First-principles data

Formula, Space group, Method, Maximum dynamically screened moment of a d shell in the paramagnetic state [μB], Maximum instantaneous local moment of a d shell [μB], Quasiparticle mass enhancement
ZnCo2Si, P4/mmm, PBEsol+DMFT, 0.162, 1.311, 1.417